Simulation summary

crystal & space group & functional & remark & result \\
\hline
CaAl2Se4 & I-4, no. 82 & DFT-r2SCAN & - & static εr 9.9 \\
VSn3 & I4/mmm, no. 139 & SevenNet-0 (machine-learned potential) & doubtful: the cell is unstable against strain in DFT & single-crystal elastic constant C11 46.07 GPa; single-crystal elastic constant C12 68.99 GPa; single-crystal elastic constant C13 47.79 GPa; single-crystal elastic constant C33 61.37 GPa; single-crystal elastic constant C44 6.21 GPa \\